DFT results

ωB97M-V//r2SCAN+rVV10 gives the reaction [CH2O3S]H* + RuO4 → [CH2O3S]ORuO2(OH)* at a full inhibitor layer of methanesulfonic acid (bound by MeSO3H + OH* → CH3SO3* + H2O; 3.4 per nm²), less one molecule per cell, on OH-terminated amorphous SiO2 (4.1 OH nm⁻²) (1.45 nm² surface unit cell) (remark: not checked against measurements; an unconfirmed saddle; one patch of a glass that a learned potential made; the slab has a lower form) a transition-state energy (relative to the separated reactants) of 0.92 eV and an activation barrier (from the adsorbed state) of 1.51 eV.